First-principles data

Be_Ga substitutional defect at the interface between Pt(001) and GaAs(001), 1.56 x 10^14 cm^-2
functional: r²SCAN
remark: a nearly equal site gives another shift; a lone dopant may differ; an idealized interface; this method failed its lab check on Si and Ge
electron barrier: 0.55 eV
hole barrier: 0.41 eV

cubic GeTe(100)/Gd$_2$O$_3$(110)
functional: r²SCAN+rVV10 with HSE06 band edges
remark: 4f levels left out
valence offset (film less substrate): 3.44 eV
conduction offset (film less substrate): -1.67 eV

Rh(001) bonded to TiN(110)
functional: r²SCAN+rVV10
work of separation: 4.03 J/m²
work of adhesion (at most twice the metal's surface energy): 4.03 J/m²
contact angle: 72 degrees
spacing: 1.97 Å

Li on SiGe(001)
functional: r²SCAN with HSE06 band edges
electron barrier: 0.19 eV
hole barrier: 0.85 eV

AgMg(110) bonded to C54-type TiSi$_2$(111)
functional: r²SCAN+rVV10
work of separation: 1.57 J/m²
work of adhesion (at most twice the metal's surface energy): 1.57 J/m²
contact angle: 64 degrees
spacing: 1.91 Å

TaAl$_3$/AlGaSb$_2$(001)
functional: r²SCAN with HSE06 band edges
remark: this method failed its lab check
electron barrier: 0.43 eV
hole barrier: 0.42 eV

WC(11-20) deposited on BaAu$_2$P$_4$(001)
functional: r²SCAN+rVV10
shortest distance across: 1.86 Å

LaOF(001) deposited on Cu$_2$CdSnTe$_4$(001)
functional: r²SCAN+rVV10
work of separation: 0.43 J/m²
shortest distance across: 2.13 Å
interface dipole: -0.37 eV

In0.3125Ga0.6875As/Al0.6875Ga0.3125As on In0.6875Ga0.3125P(001)
functional: HSE06+SOC
electron barrier from the first layer into the second: 0.631 eV
hole barrier from the first layer into the second: 0.379 eV
calculated first layer's gap: 0.822 eV
calculated second layer's gap: 1.833 eV

Zr6FeAl2 on 3C-SiC(001)
functional: r²SCAN with HSE06 band edges
remark: this method failed its lab check
electron barrier: 0.30 eV
hole barrier: 1.92 eV

Fm-3m NiSi2(111) on R3m MoS2(0001)
functional: r²SCAN+rVV10
remark: this method failed a lab check: work of separation
work of separation: 0.44 J/m²

Pm-3m NbRh3(110) on P-3m1 Ge2Sb2Te5(0001)
functional: r²SCAN+rVV10
shortest distance across: 2.60 Å
interface dipole: -0.74 eV

GdAlO$_3$(100) deposited on Na$_2$S$_5$(011)
functional: r²SCAN+rVV10
work of separation: 0.41 J/m²
shortest distance across: 2.34 Å
interface dipole: 0.97 eV

amorphous Nb2Zr2O9 on monolayer WSe2
functional: r²SCAN with hybrid band edges
remark: a learned potential made the glass; this method failed its lab check
electron barrier: 0.132 eV
hole barrier: 3.449 eV

Ru(0001) bonded to IrO$_2$(110)
functional: r²SCAN+rVV10
spacing: 1.52 Å

LuSi/Ge(111)
functional: r²SCAN with HSE06 band edges
electron barrier: 0.45 eV
hole barrier: 0.20 eV

In(101) bonded to LiTaO$_3$(10−10)
functional: r²SCAN+rVV10
spacing: 2.11 Å

P63/mmc Ta2AlC(0001) on P4/mmm TiAl(101)
functional: r²SCAN+rVV10
work of separation: 4.57 J/m²
shortest distance across: 2.65 Å
contact potential: 0.65 eV

P4/nmm CuMnAs(100) on Fm-3m ZrO2(111)
functional: r²SCAN+rVV10
remark: this method failed a lab check: work of separation
work of separation: 1.30 J/m²

ZrMo$_2$(110) deposited on TiO$_2$(100) [P4$_2$/mnm]
functional: r²SCAN+rVV10
shortest distance across: 1.99 Å
interface dipole: -1.54 eV

AgMg(110) on HfO2(101) (tetragonal zirconia structure)
functional: r²SCAN+rVV10 with HSE06 band edges
electron barrier: 1.85 eV

hexagonal YSi$_2$(10-10) deposited on RuSi(110)
functional: r²SCAN+rVV10
remark: this method failed a lab check: work of separation
work of separation: 2.93 J/m²

amorphous Sc0.7La0.3O1.5 on monolayer WS2
functional: r²SCAN with hybrid band edges
remark: a learned potential made the glass; this method failed its lab check
electron barrier: 3.158 eV
hole barrier: 0.491 eV

K$_{0.5}$Na$_{0.5}$Ta$_{0.75}$Nb$_{0.25}$O$_3$/LaAl$_{0.75}$Sc$_{0.25}$O$_3$, coherently strained to (001)-oriented K$_{0.5}$Na$_{0.5}$Ta$_{0.75}$Nb$_{0.25}$O$_3$
functional: a dielectric-dependent hybrid+SOC
remark: this method failed a lab check: barrier for electrons
electron barrier from the first layer into the second: 2.534 eV

Mo$_3$Si/Si(111), with interfacial As
functional: r²SCAN
interface energy: 1.01 J/m²

WP$_2$/Ge(111)
functional: r²SCAN with HSE06 band edges
remark: this method failed its lab check
electron barrier: 0.59 eV
hole barrier: 0.06 eV

cubic ZnS(110)/CuGaS$_2$(110)
functional: r²SCAN+rVV10 with HSE06 band edges
valence offset (film less substrate): -0.91 eV

BaSnO$_3$(100)/BaZrO$_3$(100)
functional: r²SCAN+rVV10 with HSE06 band edges
valence offset (film less substrate): -0.25 eV
conduction offset (film less substrate): -2.35 eV

GdSi$_2$/InP(001)
functional: r²SCAN
interface energy: -0.55 J/m²

Zn$_{0.8125}$Cd$_{0.1875}$S$_{0.4375}$Se$_{0.5625}$/Hg$_{0.0625}$Cd$_{0.3125}$Mg$_{0.625}$S, coherently strained to (001)-oriented GaAs
functional: HSE06+SOC
electron barrier from the first layer into the second: -0.084 eV
hole barrier from the first layer into the second: 0.846 eV
calculated first layer's gap: 2.368 eV
calculated second layer's gap: 3.130 eV

amorphous Ta$_{0.6}$Hf$_{0.4}$O$_{2.3}$/Ge$_7$Sn stack
functional: r²SCAN
remark: a learned potential made the glass; this method failed its lab check
insulator density: 7.550 g/cm³
insulator's optical permittivity: 4.013

Al$_{0.875}$Ga$_{0.125}$Sb/In$_{0.0625}$Al$_{0.9375}$Sb, coherently strained to (001)-oriented Al$_{0.6875}$Ga$_{0.3125}$Sb
functional: HSE06+SOC
electron barrier from the first layer into the second: 0.004 eV
hole barrier from the first layer into the second: 0.006 eV
calculated first layer's gap: 1.453 eV
calculated second layer's gap: 1.462 eV